When SnSi$_{6}$C$_{7}$ (R3m, #160) is calculated with DFT (PBEsol), the c$_{13}$ is 62.02 GPa, the c$_{33}$ is 504.0 GPa, the c$_{44}$ is 132.2 GPa, the ν$_{H}$ is 0.190, the H$_{V}$ (empirical estimate) is 24.13 GPa and the longitudinal acoustic velocity (polycrystalline average) is 10.25 km/s. We ran DFT (LDA) on Ge3C (R3m) and found that its c$_{13}$ is 63.27 GPa, its c$_{33}$ is 235.1 GPa, its c$_{44}$ is 52.14 GPa, its ν$_{H}$ is 0.283, its H$_{V}$ (empirical estimate) is 7.478 GPa and its longitudinal acoustic velocity (polycrystalline average) is 5.350 km/s. When BeHgMg$_{2}$S$_{4}$ (R3m, #160) is calculated with hybrid DFT (HSE06), the c$_{13}$ is 45.44 GPa, the c$_{33}$ is 135.4 GPa, the c$_{44}$ is 17.68 GPa, the ν$_{H}$ is 0.356, the longitudinal acoustic velocity (polycrystalline average) is 4.910 km/s and the v$_{t}$ (polycrystal) is 2.324 km/s. We ran DFT (PBEsol) on magnesium germanium nitride (MgGeN$_{2}$) (I-42d, #122) and found that its c$_{13}$ is 135.6 GPa, its c$_{33}$ is 175.9 GPa, its c$_{44}$ is 134.5 GPa, its ν$_{H}$ is 0.284, its longitudinal acoustic velocity (polycrystalline average) is 7.687 km/s and its v$_{t}$ (polycrystal) is 4.225 km/s. When NiNbTe (P3m1, #156) is calculated with BEEF-vdW, the c$_{13}$ is 89.76 GPa, the c$_{33}$ is 92.55 GPa, the c$_{44}$ is 33.59 GPa, the ν$_{H}$ is 0.372, the longitudinal acoustic velocity (polycrystalline average) is 4.097 km/s and the v$_{t}$ (polycrystal) is 1.849 km/s. When ordered Cd$_{0.8}$Zn$_{0.2}$S$_{0.6}$Se$_{0.4}$ (R3m, #160) is calculated with DFT (PBEsol), the c$_{13}$ is 41.91 GPa, the c$_{33}$ is 99.63 GPa, the c$_{44}$ is 15.62 GPa, the ν$_{H}$ is 0.359, the longitudinal acoustic velocity (polycrystalline average) is 4.050 km/s and the v$_{t}$ (polycrystal) is 1.897 km/s. When CdBeSe2 (I-42d) is calculated with DFT (PBEsol), the c$_{13}$ is 51.34 GPa, the c$_{33}$ is 79.82 GPa, the c$_{44}$ is 38.41 GPa, the ν$_{H}$ is 0.303, the longitudinal acoustic velocity (polycrystalline average) is 4.402 km/s and the v$_{t}$ (polycrystal) is 2.340 km/s. When BeHgS$_{2}$ (P-4m2, #115) is calculated with DFT (LDA), the c$_{13}$ is 70.41 GPa, the c$_{33}$ is 127.1 GPa, the c$_{44}$ is 42.09 GPa, the ν$_{H}$ is 0.327, the longitudinal acoustic velocity (polycrystalline average) is 4.521 km/s and the v$_{t}$ (polycrystal) is 2.295 km/s. When Zr$_{2}$AgCu (P4mm, #99) is calculated with DFT (PBEsol), the c$_{13}$ is 106.2 GPa, the c$_{33}$ is 168.6 GPa, the c$_{44}$ is 71.89 GPa, the ħω_p (directional average) is 4.753 eV, the ħω_p,ab is 4.867 eV and the c-axis Drude plasma frequency is 4.516 eV. We ran DFT (PBEsol) on AgCuAl$_{2}$S$_{4}$ (I-4, #82) and found that its c$_{13}$ is 71.41 GPa, its c$_{33}$ is 107.2 GPa, its c$_{44}$ is 36.48 GPa, its ν$_{H}$ is 0.348, its longitudinal acoustic velocity (polycrystalline average) is 5.623 km/s and its v$_{t}$ (polycrystal) is 2.715 km/s. We ran DFT (PBEsol) on PbSc$_{2}$RuO$_{6}$ (R3, #146) and found that its c$_{13}$ is 113.5 GPa, its c$_{33}$ is 188.5 GPa, its c$_{44}$ is 52.94 GPa, its ν$_{H}$ is 0.348, its longitudinal acoustic velocity (polycrystalline average) is 5.814 km/s and its v$_{t}$ (polycrystal) is 2.804 km/s. When CuHfN$_{2}$ (P3m1, #156) is calculated with DFT (PBEsol), the c$_{13}$ is 117.2 GPa, the c$_{33}$ is 354.9 GPa, the c$_{44}$ is 46.37 GPa, the ν$_{H}$ is 0.338, the longitudinal acoustic velocity (polycrystalline average) is 5.577 km/s and the v$_{t}$ (polycrystal) is 2.761 km/s. When WRuCo$_{2}$ (P4/mmm, #123) is calculated with DFT (PBEsol), the c$_{13}$ is 214.4 GPa, the c$_{33}$ is 488.0 GPa, the c$_{44}$ is 226.2 GPa, the ν$_{H}$ is 0.265, the longitudinal acoustic velocity (polycrystalline average) is 6.328 km/s and the v$_{t}$ (polycrystal) is 3.576 km/s. When Al$_{6}$TeO$_{12}$ (R-3, #148) is calculated with DFT (r2SCAN), the c$_{13}$ is 168.4 GPa, the c$_{33}$ is 352.0 GPa, the c$_{44}$ is 156.4 GPa, the ν$_{H}$ is 0.276, the longitudinal acoustic velocity (polycrystalline average) is 9.280 km/s and the v$_{t}$ (polycrystal) is 5.159 km/s. We ran DFT (PBEsol) on ordered MgS$_{0.8}$Te$_{0.2}$ (I-4m2, #119) and found that its c$_{13}$ is 47.14 GPa, its c$_{33}$ is 58.09 GPa, its c$_{44}$ is 22.25 GPa, its ν$_{H}$ is 0.364, its longitudinal acoustic velocity (polycrystalline average) is 5.360 km/s and its v$_{t}$ (polycrystal) is 2.477 km/s. When ordered Cs$_{0.5}$K$_{0.5}$CaAs (P4mm, #99) is calculated with DFT (PBEsol), the c$_{13}$ is 15.61 GPa, the c$_{33}$ is 35.86 GPa, the c$_{44}$ is 3.64 GPa, the ν$_{H}$ is 0.324, the longitudinal acoustic velocity (polycrystalline average) is 3.267 km/s and the v$_{t}$ (polycrystal) is 1.668 km/s. We ran DFT (PBEsol) on CsNaCdTe$_{2}$ (I-4m2, #119) and found that its c$_{13}$ is 10.72 GPa, its c$_{33}$ is 25.95 GPa, its c$_{44}$ is 8.72 GPa, its ν$_{H}$ is 0.261, its longitudinal acoustic velocity (polycrystalline average) is 2.535 km/s and its v$_{t}$ (polycrystal) is 1.442 km/s. We ran DFT (PBEsol) on YRhH6 (R-3m) and found that its c$_{13}$ is 48.25 GPa, its c$_{33}$ is 130.0 GPa, its c$_{44}$ is 42.86 GPa, its ν$_{H}$ is 0.248, its longitudinal acoustic velocity (polycrystalline average) is 5.396 km/s and its v$_{t}$ (polycrystal) is 3.124 km/s. When CsRbSe (P4$_{2}$/mmc, #131) is calculated with DFT (PBEsol), the c$_{13}$ is 9.28 GPa, the c$_{33}$ is 24.50 GPa, the c$_{44}$ is 4.56 GPa, the ν$_{H}$ is 0.326, the longitudinal acoustic velocity (polycrystalline average) is 2.457 km/s and the v$_{t}$ (polycrystal) is 1.249 km/s. When MgAg$_{2}$Cu (I4/mmm, #139) is calculated with HSE12s, the c$_{13}$ is 70.56 GPa, the c$_{33}$ is 85.02 GPa, the c$_{44}$ is 49.30 GPa, the ν$_{H}$ is 0.346, the longitudinal acoustic velocity (polycrystalline average) is 3.842 km/s and the v$_{t}$ (polycrystal) is 1.865 km/s. When ordered Ga$_{0.5}$Al$_{0.5}$N (P3m1, #156) is calculated with DFT (PBEsol), the c$_{13}$ is 98.30 GPa, the c$_{33}$ is 381.0 GPa, the c$_{44}$ is 96.97 GPa, the ν$_{H}$ is 0.260, the H$_{V}$ (empirical estimate) is 16.93 GPa and the longitudinal acoustic velocity (polycrystalline average) is 8.545 km/s. When InGa2P2As (I-4m2) is calculated with DFT (PBEsol), the c$_{13}$ is 54.52 GPa, the c$_{33}$ is 112.9 GPa, the c$_{44}$ is 53.22 GPa, the ν$_{H}$ is 0.262, the H$_{V}$ (empirical estimate) is 6.259 GPa and the longitudinal acoustic velocity (polycrystalline average) is 5.183 km/s. We ran DFT (PBEsol) on CoIr5 (P4/mmm) and found that its c$_{13}$ is 237.3 GPa, its c$_{33}$ is 550.3 GPa, its c$_{44}$ is 262.9 GPa, its largest on-site spin moment is 1.284 μ_B, its ν$_{H}$ is 0.239 and its longitudinal acoustic velocity (polycrystalline average) is 5.570 km/s. We ran DFT (PBEsol) on Al2SiTe (I-42d) and found that its c$_{13}$ is 42.94 GPa, its c$_{33}$ is 86.50 GPa, its c$_{44}$ is 36.65 GPa, its ν$_{H}$ is 0.281, its longitudinal acoustic velocity (polycrystalline average) is 5.363 km/s and its v$_{t}$ (polycrystal) is 2.959 km/s. When BeMgSi$_{2}$As$_{4}$ (I-42m, #121) is calculated with DFT (PBEsol), the c$_{13}$ is 53.15 GPa, the c$_{33}$ is 109.9 GPa, the c$_{44}$ is 47.31 GPa, the ν$_{H}$ is 0.271, the longitudinal acoustic velocity (polycrystalline average) is 5.657 km/s and the v$_{t}$ (polycrystal) is 3.170 km/s. We ran hybrid DFT (HSE06) on NiPtBi$_{2}$ (P-3m1, #164) and found that its c$_{13}$ is 90.63 GPa, its c$_{33}$ is 164.1 GPa, its c$_{44}$ is 42.42 GPa, its ν$_{H}$ is 0.355, its longitudinal acoustic velocity (polycrystalline average) is 3.427 km/s and its v$_{t}$ (polycrystal) is 1.625 km/s. We ran vdW-DF2 on Li$_{2}$ZnSiS$_{4}$ (I-42m, #121) and found that its c$_{13}$ is 31.15 GPa, its c$_{33}$ is 63.78 GPa, its c$_{44}$ is 26.57 GPa, its ν$_{H}$ is 0.276, its longitudinal acoustic velocity (polycrystalline average) is 5.649 km/s and its v$_{t}$ (polycrystal) is 3.142 km/s. We ran DFT (PBEsol) on ordered Mg$_{0.4}$Cd$_{0.6}$Se$_{0.2}$Te$_{0.8}$ (R3m, #160) and found that its c$_{13}$ is 28.31 GPa, its c$_{33}$ is 65.29 GPa, its c$_{44}$ is 11.41 GPa, its ν$_{H}$ is 0.353, its longitudinal acoustic velocity (polycrystalline average) is 3.421 km/s and its v$_{t}$ (polycrystal) is 1.629 km/s. We ran DFT (PBEsol) on Mo2VRh (P4/mmm) and found that its c$_{13}$ is 224.6 GPa, its c$_{33}$ is 326.6 GPa, its c$_{44}$ is 84.98 GPa, its ħω_p (directional average) is 5.164 eV, its ħω_p,ab is 5.230 eV and its c-axis Drude plasma frequency is 5.029 eV. We ran HISS on MgCaTe2 (P4/mmm) and found that its c$_{13}$ is 21.04 GPa, its c$_{33}$ is 91.52 GPa, its c$_{44}$ is 24.35 GPa, its ν$_{H}$ is 0.235, its longitudinal acoustic velocity (polycrystalline average) is 4.290 km/s and its v$_{t}$ (polycrystal) is 2.524 km/s. We ran DFT (PBEsol) on Ti$_{3}$Rh$_{2}$CoAl$_{3}$ (P-62m, #189) and found that its c$_{13}$ is 134.7 GPa, its c$_{33}$ is 173.2 GPa, its c$_{44}$ is 80.69 GPa, its largest on-site spin moment is 0.358 μ_B, its ν$_{H}$ is 0.340 and its longitudinal acoustic velocity (polycrystalline average) is 6.222 km/s. When MgRuGa (I4mm, #107) is calculated with DFT (PBEsol), the c$_{13}$ is 61.56 GPa, the c$_{33}$ is 99.26 GPa, the c$_{44}$ is 76.55 GPa, the ν$_{H}$ is 0.232, the longitudinal acoustic velocity (polycrystalline average) is 4.995 km/s and the v$_{t}$ (polycrystal) is 2.950 km/s.